IrTeCl [C2/m, no. 12], start: r²SCAN by GW (G0W0@r2SCAN) -> calculated VBM–CBM gap 1.6 eV
Ba₂AgReO₆ [Fm3̄m, no. 225] by HSE -> calculated VBM–CBM gap 2.2 eV